Calculated properties

Fe diffusion by exchange with a vacancy in iridium monosilicide (IrSi) in Pnma, No. 62 (Ir-substitutional, in a pair with V_Ir, axes chosen so that c > a > b) was studied in r²SCAN, where its net atomic charge of Fe from Bader analysis, lowest-energy state equals 0.38 e, its μ(Fe) in the lowest-energy state equals 2.56 μ_B, its defect-induced volume change upon relaxation, lowest-energy state equals -5.1 Å3, its shortest Fe-Si distance in the lowest-energy state equals 2.42 angstrom and its shortest Fe-Ir distance in the lowest-energy state equals 2.70 angstrom.